Calculated properties

Formula & System & Theory & Remark & Result \\
\hline
α-cristobalite SiO2(101) with 4.9 single silanols per nm² & reaction O-H* + V(NEtMe)4 → O-V(NEtMe)3* + HNEtMe (first ligand exchange), 1.63 nm² cell & RPBE//r²SCAN+rVV10 & not checked against measurements; other bonds change too & E(separated products) − E(separated reactants) -0.30 eV; ΔE$_{rxn}$ from the separated reactants to the adsorbed products, prior to desorption 0.48 eV; energy cost of desorbing the gaseous product from the surface -0.78 eV \\
bare monoclinic-phase HfO$_{2}$ (001) substrate & C atom (bonded to 3 F and C; C-F 1.31 to 1.43 Å, C-C 1.54 Å) of intact adsorbed hexafluoroacetylacetone (enol), at a coverage of 0.95/nm² & PBEsol ΔSCF on r²SCAN+rVV10 geometries & not checked against measurements; the surface is metastable, as it has a lower form; at best metastable, as a reacted form is lower; a bond of the surface opens; less sure, as electrons probably drifted into a level that the hole pulls down & ΔBE(C 1s) vs. Hhfac(g) (C bonded to 3 F and C, heavy neighbors at 1.34, 1.34, 1.34, 1.52 Å) -0.96 eV \\